With optB88-vdW, we obtain for the (110) facet of tetragonal MoGeSi in I4mm, tetragonal (film thickness 11.5 Å) a work function of 4.5 eV. Calculations on the (110) surface of YInN2 in P4/mmm (4.8 Å film) with DFT (PBEsol) yield a surface formation energy of 0.9 J/m². With DFT (PBEsol), we obtain for the (100) surface of SrAg2Si2 in I4/mmm (6.5 Å film) (remark: doubtful) a density of electronic states g(E) within roughly 0.2 eV on either side of the Fermi level of 0.350 states/eV per atom. With DFT-LDA, we obtain for Te substituting for Se (site 2 of 3) in W2SSe3 in P3m1 (1 in 12) a substitution energy of 0.9 eV. With r2SCAN meta-GGA, we obtain for W2MoSi6 in Fmmm a unit-cell edge length a of 4.541 Å, a lattice constant b of 7.809 Å, a unit-cell edge length c of 13.62 Å, a D_calc of 8.694 g cm⁻³, an average nearest-neighbor distance ⟨d_NN⟩ of 2.587 Å and a shortest interatomic contact of 2.574 Å. With DFT (PBE), we obtain for the (010) facet of orthorhombic ScVGe₂Si₂ in Amm2, orthorhombic (film thickness 5.4 Å) a work function of 4.0 eV. With DFT (PBE), we obtain for a N atom occupying a C lattice site in cubic Ge₇C in P4̄3m, cubic (substituted fraction x = 1/4) a density of electronic states g(E) within roughly 0.4 eV on either side of the Fermi level of 0.134 states/eV per atom. Calculations on the (001) facet of marcasite FeTe₂ in Pnnm, orthorhombic (film thickness 9.6 Å) with SevenNet-0 (machine-learned potential) yield a surface formation energy of 0.9 J/m².